rev-vdW-DF2//r2SCAN+rVV10 predicts that Mo(CO)6 adsorbed on a full inhibitor layer of N,N-dimethylaniline (bound by PhNMe2 → C8H10N* + ½ H2; 2.0 per nm²) on pristine W(110) (1.48 nm² of surface per supercell) (remark: not checked against measurements) has an adsorption energy of the intact molecule, negative when bound of -0.35 eV. r2SCAN+rVV10 predicts that TiCl4 adsorbed on bare θ-TaN(0001), ending in Ta (coverage 1.12 per nm², intact) (remark: partly dissociated, with a bond stretched by over 18%; the surface is metastable, as it has a lower form; at best metastable, as a reacted form is lower in r2SCAN+rVV10) has a shortest Ti(adsorbate)-Ta(surface) bond length of 2.65 Å, a shortest Cl(adsorbate)-Ta(surface) bond length of 2.53 Å and a maximum change in Ti–Cl bond length upon adsorption of 0.402 Å. harmonic transition-state theory on r2SCAN+rVV10//rev-vdW-DF2 gives CH$_{3}$CH(CH$_{2}$)NC(CH$_{2}$)NC(CH$_{3}$)CH$_{3}$* dissociation into CH$_{3}$CH(CH$_{2}$)NC(CH$_{2}$)N* and CH$_{3}$CCH$_{3}$* on the Ni/Si-terminated NiSi(111) surface (remark: the same calculation in rev-vdW-DF2 missed its lab check on barriers; the surface itself rearranges) a log10 of the rate constant of the forward reaction in s⁻¹ at 200 °C of 4.4, a log10 of the rate constant of the forward reaction in s⁻¹ at 300 °C of 6.4 and a log10 of the rate constant of the forward reaction in s⁻¹ at 400 °C of 7.7. PBEsol with a finer k-mesh on r2SCAN+rVV10 geometries predicts that a short-circuited Mo(111)/ZrO$_{2}$(111)/Mo(111) capacitor with the film in the ferroelectric Pca2_1 phase (t = 6 cation planes, Mo (bcc) strained to film, abrupt, single-domain, P relative to Fm-3m fluorite) (remark: the same calculation in HSE06 missed its lab check; the electrode is strained by up to 6.8%) has an electron barrier Φ$_{e}$ at the interface with negative bound polarization charge of 0.62 eV, an electron SBH at the interface on the head side of the polarization vector of 0.89 eV, a φ$_{Bp}$ at the interface where P points from the electrode into the film of 3.22 eV and a hole Schottky barrier height with polarization pointing toward the interface of 2.95 eV. r2SCAN-D4//rev-vdW-DF2 gives the sublimation WSF4(s) → WSF4(g) (chain structure, space group Pca21, 8 formula units per primitive cell) (remark: the same calculation in rev-vdW-DF2 missed its lab check on differences between like compounds) a static sublimation energy without vibrational contributions of 74.6 kJ/mol, a ΔH$_{subl}$ at T = 298 K of 70.0 kJ/mol and a D4 London dispersion contribution to the sublimation energy (no vibrations) of 25.6 kJ/mol. r2SCAN+rVV10//rev-vdW-DF2 predicts that CHCHCHC* dissociation to CCHCHC* + H* on the NiAl(110) surface exposing both Al and Ni (remark: the same calculation in rev-vdW-DF2 missed its lab check) has an activation energy from the adsorbed reactant of 0.76 eV. DFT (r2SCAN) gives P on Si's site next to a vacancy of Si in C54 TiSi2 [Fddd] (in the lowest form on its migration path) (remark: a rival form or path lies close; not checked against measurements) a defect relaxation volume of -2.3 Å^3. r2SCAN on r2SCAN+rVV10 geometries predicts that an N atom (bonded to 2 C and Si) of intact adsorbed SiH(NMe2)3 on adsorbate-free (111) surface of CoSi$_{2}$ with Si/Co/Si as its top three atomic layers (θ = 0.91 nm⁻²) (remark: at best metastable, as a reacted form is lower) has a N Bader charge (ground state) of -1.58 e. ωB97M-V/SMD//B3LYP-D4 gives the conversion of H$_{3}$PO$_{4}$ and SiH(OH)$_{2}$(OSiH$_{3}$) to P(O)(OH)$_{2}$(OSiH(OH)$_{2}$) and SiH$_{3}$(OH) in aqueous medium (1 mol dm⁻³ in pure water, undissociated forms, no explicit solvent) (remark: checked against only a few measurements) a ΔG of reaction (25 °C) of 11.7 kJ/mol and a ΔE$_{elec}$ of reaction of 6.5 kJ/mol. transition-state theory on r2SCAN+rVV10 predicts that HfCl4 adsorbed on a full inhibitor layer of 3-hexyne (bound by hexyne → C6H9* + ½ H2; 3.2 per nm²) on pristine Ru(0001) (1.57 nm² surface unit cell, gas-phase pressure of 10 Pa) (remark: not checked against measurements; with estimated vibrations) has a common logarithm of the fraction of sites occupied by the intact molecule at equilibrium at 250 °C, disregarding reactions of -8.8. r2SCAN+rVV10 gives the reaction P (adatom) + Si (top layer) → P (top layer) + Si (adatom) (an adatom's exchange into the top layer) on clean silicon (001) 2×1 surface under an equibiaxial in-plane strain of +3.0% (slab model with a 2.51 nm² lateral cell) (remark: not checked against measurements; a bare dimer is flat rather than buckled in some state; a structure isn't fully relaxed; its electronic state is in doubt; on this stretched face a flat dimer may be lower) a forward reaction barrier, E$_{a}$,fwd of 1.10 eV and a reverse barrier of 1.40 eV. LAK on r2SCAN geometries gives a Zn atom (bonded to 3 O and 1 H; to 4 O without the defect; 1.74 Å from the defect) at an O vacancy holding one H (charge +1; as H on metal; the missing O was bonded to 1 Ga and 2 Zn; nearest metals Zn at 1.9 Å, Ga at 1.9 Å, Zn at 2.3 Å, Zn at 3.5 Å and In at 3.6 Å) in amorphous oxide with a metal composition of In:Ga:Zn = 1:1:4 (remark: such values missed their lab check; a learned potential made the glass) a QCC C_Q for Zn-67 of 12.7 MHz. LAK on r2SCAN geometries gives a Ga atom (bonded to 4 O at 1.82 to 1.88 Å) in amorphous oxide with a metal composition of In:Ga:Zn = 1:3:2 (undefected host, quenched structure no. 1) (remark: such values missed their lab check; a learned potential made the glass; the sign means little, as η is near 1) a C_Q(⁷¹Ga) of -14.6 MHz. optB88-vdW//r2SCAN+rVV10 gives the reaction Ru(tmm)(CO)3 → Ru(tmm)(CO)2* + CO* (Ru(tmm)(CO)3 = tricarbonyl(trimethylenemethane)ruthenium) at a full inhibitor layer of trimethoxy(propyl)silane (bound by Si(nPr)(OMe)3 → SiC5H13O2* + CH2O* + ½ H2; 2.0 per nm²), less one molecule per cell, on bare Mo(110) (1.54 nm² cell) (remark: not checked against measurements; the inhibitors move aside, over an unknown barrier) a ΔE‡ relative to the separated reactants of -4.08 eV, a barrier height measured from the adsorbed state of 0.61 eV, a change in transition-state energy due to the inhibitor (inhibited − uninhibited, most favorable site on each) of 0.42 eV and a reaction energy before product desorption, relative to the separated reactants of -4.08 eV. LAK on r2SCAN geometries predicts that GaAs (F-43m) with Ge on 3.7% of the As sites (8.1×10²⁰ cm⁻³) (periodic array of neutral dopants, at the undoped r2SCAN lattice, no spin-orbit coupling) (remark: not checked against measurements) has an impurity scattering potential for holes (rms matrix element times cell volume) at q = 0.64 Å⁻¹ and 0.34 eV from the valence band edge of 56 eV Å³. scalar-relativistic ωB97M-V predicts that an isolated La⁰–Au⁰ atom pair (energies in the center-of-mass system, collision at zero impact parameter, lowest state found) (remark: not checked against measurements) has a closest-approach distance at 1 eV of 2.047 Å, a closest-approach distance at 3 eV of 1.949 Å, a closest-approach distance at 10 eV of 1.758 Å, a closest-approach distance at 30 eV of 1.531 Å, a closest-approach distance at 100 eV of 1.266 Å and a closest-approach distance at 300 eV of 1.029 Å. DFT (r2SCAN) predicts that the 12 O atoms (those within 4 Å of the defect) at an O vacancy (charge 0; the missing O was bonded to 2 Ga and 1 Zn; nearest metals Ga at 2.1 Å, Ga at 2.4 Å, Zn at 2.6 Å, In at 3.6 Å and In at 3.6 Å) in low-density a-InGaZnO$_{4}$ model with ρ = 4.75 g·cm⁻³ (remark: not checked against measurements; a learned potential made the glass) has an average defect-induced change in the initial-state O 1s binding energy of the same atoms of 0.05 eV. ωB97M-V//ωB97X-D3(BJ) predicts that the polar dissociation of an isolated CH$_{2}$I molecule to CHI⁺ and H⁻ by electron impact (remark: not checked against measurements) has a thermochemical onset at 0 K of 12.29 eV. r2SCAN+rVV10 predicts that Cd-doped polar orthorhombic ZrO$_{2}$ (Pca2₁) with Cd on 3.12% of cation sites and charge-compensating vacancies on 1.56% of O sites (no applied stress, Zr$_{31}$CdO$_{63}$ quasirandom supercell (one configuration), homogeneous reversal via polar-spacer layer interchange) (remark: this method missed its lab check; real films switch at far lower fields) has a forward-switching intrinsic E$_{c}$, from the steepest gradient of the energy–polarization path of 8.8 MV/cm and an intrinsic switching field from the maximum slope of the energy path, backward of 7.8 MV/cm. PBEsol on r2SCAN geometries gives an Li atom dissolved interstitially in amorphous Ga$_{2}$O$_{3}$ (net charge +1, Fermi energy at midgap, cell average over ground-state sites) (remark: not checked against measurements; a learned potential made the glass) an E$_{sol}$ (ref. bulk Li) of -3.45 eV and a dissolution energy with respect to a free Li atom of -5.13 eV. r2SCAN+rVV10 gives a 5-atom Ti cluster on TiN(111) terminated by a complete O layer at the positions of the next N layer (lowest-energy flat-lying configuration) (remark: its magnetic state differs between methods; an idealized termination) a shortest Ti-Ti bond length in the cluster of 2.75 Å, a distance to the nearest surface O atom of 1.89 Å, a μ$_{spin}$(cluster), Hirshfeld of 7.8 Bohr magnetons and an E$_{adh}$ (vs. isolated cluster at its as-adsorbed geometry, positive if bound) of 17.07 eV. r2SCAN+rVV10 with HSE06 band edges predicts that B substituting for S in 3R-MoS$_{2}$ [R3m, no. 160] (3a site, 3-fold coordinated by Mo, average neighbour distance 2.40 Å, at the chemical potentials giving the lowest formation energy, μ_B = -0.2 eV and μ_S = -1 eV referenced to the elements) (remark: the defect may not keep this charge in a larger cell; not checked against measurements) has an energy of formation for net charge -2 with the electron chemical potential at the VBM of 5.18 eV. r2SCAN+rVV10 predicts that wurtzite AlN with Lu on 33.3% of the cation sites ((0001) film at +2% biaxial strain, one quasi-random Al32Lu16N48 cell) (remark: this method missed its lab check) has an ordinary component of the high-frequency dielectric tensor, E ⊥ c of 5.04 and an ε∞ (E ∥ c) of 5.24. ωB97M-V//ωB97X-D3(BJ) gives gaseous BOF (name: fluorooxoboron) an E(cation, optimized) − E(cation, neutral geometry) of -0.44 eV. r2SCAN+rVV10 gives monolayer NbOCl$_{2}$ (NbOI$_{2}$ type) (at +2% strain along the halogen-bridged axis with the other axis held, relaxed from a polar start) (remark: not checked against measurements) a length of the shortest Nb–O bond at the 6-coordinated Nb site of 1.82 Å, a max d(Nb-O) for CN(Nb) = 6 of 2.05 Å, a length of the shortest Nb–Cl bond at the 6-coordinated Nb site of 2.45 Å and a max d(Nb-Cl) for CN(Nb) = 6 of 2.54 Å. HSE06 ΔSCF on r2SCAN geometries predicts that an interstitial Rh atom in diamond cubic Si [Fd-3m, no. 227] (charge -1, atom: Si with 4 Si at 2.31 to 2.41 Å and 1 Rh at 2.37 Å, 2.4 Å from the defect) (remark: such values missed their lab check; one k-point can split like atoms by about 0.3 eV; the frozen core may make Si's shifts 10 to 20% too large) has a Si 2p core-level shift relative to the perfect crystal of -0.48 eV. LAK on r2SCAN geometries predicts that an O atom (bonded to 1 In, 1 Ga and 2 Zn; to 1 In, 1 Ga and 1 Zn without the defect; 3.95 Å from the defect) at an O vacancy holding one H (charge +1; as H on metal; the missing O was bonded to 2 In and 2 Zn; nearest metals In at 1.9 Å, Zn at 2.5 Å, In at 2.6 Å, Zn at 3.0 Å and Zn at 3.4 Å) in amorphous oxide with a metal composition of In:Ga:Zn = 1:1:2 (remark: such values missed their lab check; a learned potential made the glass) has a ¹⁷O quadrupole coupling C_Q (eQV_zz/h) of -2.56 MHz. LAK ΔSCF on r2SCAN geometries predicts that a Ga atom (neighbours O at 1.85, 1.92, 1.96, 2.04, 2.09 and 2.10 Å; nearest metal Ga at 2.82 Å; 3.77 Å from the defect) at an O vacancy (charge +2; the missing O was bonded to 3 Ga; nearest metals Ga at 1.9 Å, Ga at 2.1 Å, Ga at 2.3 Å, Ga at 3.0 Å and Ga at 3.1 Å) in Ga$_{2}$O$_{3}$ (amorphous) (remark: not checked against measurements; a learned potential made the glass; includes a lasting rearrangement of the glass; without the cell's charged background, about 0.2 eV higher per unit of positive charge) has a Ga 2p core-level binding energy shift relative to the Ga average in the defect-free film of -0.80 eV. DFT (r2SCAN) predicts that Pd diffusion along the Σ9 (221)[1-10] symmetric tilt grain boundary in fcc Au (remark: this method missed its lab check; may depend on the cell's width) has a migration energy of the Pd interstitial or interstitialcy along [1-10] of 0.54 eV and a migration energy of the Pd interstitial or interstitialcy along [11-4] of 0.59 eV. PBEsol ΔSCF on r2SCAN+rVV10 geometries predicts that a C atom (bonded to H and 2 C) of intact adsorbed aniline on bare β-Si3N4(0001) (coverage 0.67 per nm²) (remark: not checked against measurements; the surface is metastable, as it has a lower form) has a core-level C 1s binding-energy shift (relative to C bonded to H and 2 C in gaseous aniline, 1.39 and 1.40 Å from its heavy neighbours) of 0.67 eV. r2SCAN on r2SCAN+rVV10 geometries predicts that one triplet O2 molecule in amorphous Si$_{28}$B$_{6}$P$_{4}$O$_{75}$ (BPSG, 3 B : 2 P : 14 Si) (at one cell's bottleneck, in a ring of 5 Si, 1 B, 1 P and 7 O atoms, centred 1.99 Å from the nearest atom of the undisturbed glass, closest contact O to O 2.50 Å) (remark: not checked against measurements; the glass is a bond-switching model; the search can miss sites where the gas takes an electron or reacts) has an overall permeation barrier along the optimal minimum-energy path (MEP) through the glass, referenced to the isolated gas species of 0.71 eV and an overall diffusion barrier along the optimal minimum-energy path (MEP) through the glass, referenced to the lowest-energy site of 0.74 eV. CCSD(T)//ωB97X-D3(BJ) predicts that the gas-phase dissociation GeCl(NMe2) → GeCl + NMe2 (remark: not checked against measurements) has a 0 K bond dissociation energy of 3.42 eV.